DFT results

Crystal  System  Method  Remark  CN_eff (cation layer 1 from the surface, two-face average)  CN_eff (cation layer 2 from the surface, two-face average)  CN_eff (cation layer 3 from the surface, two-face average)  CN_eff (cation layer 4 from the surface, two-face average)
M-phase (P21/c) ZrO2 (-101) film with 8 layers of metal ions and vacuum on both sides  3 added O (peroxo) per side per 35 Å² cell  r²SCAN+rVV10  not checked against measurements  7.2  7.1  6.7  6.7